r²SCAN+rVV10 run on Co2FeAl in Fm-3m, Sn substituting for Fe, 1 in 8 finished: substitution energy = 1.39 eV
HSE06 run on Mo1 Si2 Zr2 in P4/mbm, Ga_Si defect, site fraction 1/12 finished: substitution energy = 0.86 eV
HSE06 run on CdZn3Se4 in Cm, Al substituting for Zn (site 1 of 3), 1 in 12 (remark: doubtful: it includes the strain energy of another functional's geometry) finished: substitution energy = 1.16 eV
PBEsol run on As1 Ni1 Ti2 in P1̄, Pb_As defect, site fraction 1/8 (remark: doubtful: it relaxed to a cell whose proportions differ from the given one's by over 8%) finished: substitution energy = 2.95 eV
PET-MAD-S 1.6 (machine-learned potential) run on Au3 Sr1 Zn2 in P6/mmm, Al_Zn defect, site fraction 1/12 finished: substitution energy = -0.25 eV
SevenNet-l3i5 (machine-learned potential) run on C4 Ge3 Si6 Sn1 in P1, In_Si defect (site 1 of 6), site fraction 1/18 finished: substitution energy = 0.08 eV
optPBE-vdW run on HfV3O8 in Pmmm, In substituting for V (site 1 of 3), 1 in 9 (remark: doubtful: it includes the strain energy of another functional's geometry) finished: substitution energy = 2.63 eV
PBEsol run on Ca2Ir3PtSi4 in C222, Fe substituting for Ir (4-fold site), 1 in 9 finished: substitution energy = 0.97 eV
LDA run on Ca2AgAl7 in P4mm, Pb substituting for Ag, 1 in 4 (remark: doubtful: it includes the strain energy of another functional's geometry) finished: substitution energy = 1.10 eV
BEEF-vdW run on HfW2TiSi4 in Pm, Al substituting for Si (site 1 of 4), 1 in 16 (remark: doubtful: it includes the strain energy of another functional's geometry) finished: substitution energy = 0.58 eV
PET-OMat-S+D3(BJ) (machine-learned potential) run on Mg2AgGaTe4 in I-42m, Sn substituting for Ga, 1 in 4 finished: substitution energy = 0.83 eV
HSE06 run on CaYS2 in R-3m, Ta substituting for Ca, 1 in 7 finished: substitution energy = 4.28 eV
r2SCAN run on Ge1 H3 K1 in Pm, Sb_Ge defect, site fraction 1/6 finished: substitution energy = 1.84 eV
HSE06 run on Na3InP2O8 in C2/m, Se substituting for O (site 3 of 3), 1 in 24 finished: substitution energy = 4.04 eV
MACE-MPA-0 (machine-learned potential) run on Cu2 Hg1 S3 Si1 Te1 in Cm, Ge_Si defect, site fraction 1/4 finished: substitution energy = 0.56 eV
SevenNet-l3i5 (machine-learned potential) run on Al5 As3 Ga1 Sb3 in P3m1, S_As defect (next to 1 Al and 3 Ga), site fraction 1/12 finished: substitution energy = -0.21 eV